Simulation summary

PdSnSb2 (space group No. 65); HSE06 hybrid DFT; calculated bandgap: 0.00 eV
ZnPb2Br5Cl (space group No. 8); DD-r²SCANH; calculated bandgap: 4.67 eV
GdScO3 (space group Pnma), +3% uniaxial strain along [100], other dimensions held; B1WC; calculated bandgap: 5.59 eV
Nb2Ru (space group No. 164), P = 2 GPa; GGA-PBEsol; calculated bandgap: 0.00 eV
Hf2TiSiO8 (space group No. 35); r²SCAN50; calculated bandgap: 7.30 eV
WRu (space group No. 2); HSE12s; calculated bandgap: 0.00 eV [experiment: WRu (phase not stated): band gap 0 eV (a metal, no gap)]
3R-molybdenum disulphide; PBEsol+DMFT; calculated bandgap: 1.05 eV
SnSi3 (space group P-6m2), +1% uniaxial strain along [0001], other dimensions held; r²SCAN+rVV10; calculated bandgap: 0.00 eV